compound & theory & ΔE_seg (bulk reference) [eV] & change in electron Schottky barrier height [eV] \\
\hline
As for Si in the film (site 11, with 4 Ti and 3 Si as neighbours) at a contact of amorphous Ti0.50Si0.50 on Si, wide sample 5 & HSE06 (VASP, unrelaxed) & -0.42 & -0.008 \\
As-for-Ge substitution at site 3 in plane 1 of the a-Ti₀.₃₃(Si,Ge)0.67-on-Si₀.₅Ge₀.₅ contact (coordination 1 Ti + 2 Ge + 1 Si, sample 2) & HSE06 + SOC & -1.16 & -0.344 \\